Calculated properties

rhombohedral Al5ScN6 (R32, no. 155) by LAK (remark: doubtful: it includes the strain energy of another functional's geometry) -> ΔH_f -1.51 eV/atom
NaAgSe (P4/nmm) by MACE-MPA-0 (machine-learned potential) -> ΔH_f -0.64 eV/atom
WTiV2O8 (Pm) by RPBE (remark: doubtful: it includes the strain energy of another functional's geometry) -> ΔH_f -2.22 eV/atom
hexagonal InNi4Ge (P-6m2, no. 187) by BLYP (remark: doubtful: it includes the strain energy of another functional's geometry) -> ΔH_f 0.07 eV/atom
W2Ta2S4Te3Se, two-dimensional (2D) nanosheet by r2SCAN meta-GGA (remark: doubtful: it includes the strain energy of another functional's geometry) -> ΔH_f -0.63 eV/atom
Sr2HfSnO6 (P4/mmm) by DFT (PBEsol) -> ΔH_f -2.90 eV/atom
trigonal Al2Ta3Ti3C4 (P-3m1, no. 164) by WC (remark: doubtful: it includes the strain energy of another functional's geometry) -> ΔH_f -0.78 eV/atom
tetragonal Pb2STe (P4/mmm, no. 123) by DFT (PBE) -> ΔH_f -0.39 eV/atom
monoclinic Cd3SnSe2Te2 (Pm, no. 6) by rVV10 -> ΔH_f -0.37 eV/atom
orthorhombic V3TaC4 (Cmmm, no. 65) by PET-OMAD-S (machine-learned potential) -> ΔH_f -0.54 eV/atom
α-quartz SiO2 (P3121) by PBE+D3(BJ) -> ΔH_f -2.69 eV/atom [lab value: formation enthalpy -217.5 kcal/mol (α-quartz, rotating-bomb calorimetry)]
RuNiGe4 (R-3m) by DFT (PBEsol) -> ΔH_f -0.15 eV/atom
tetragonal Sn4RuIn (I4/mcm, no. 140) by r2SCAN meta-GGA -> ΔH_f 0.02 eV/atom
rhombohedral CuMo3WTa (R3m, no. 160) by r2SCAN meta-GGA (remark: doubtful: it includes the strain energy of another functional's geometry) -> ΔH_f 0.23 eV/atom
monoclinic Hf6C5 (C2/m, no. 12) by DFT (PBEsol) -> ΔH_f -0.96 eV/atom
orthorhombic VBiO4 (Cmmm, no. 65) by vdW-DF-cx -> ΔH_f -1.80 eV/atom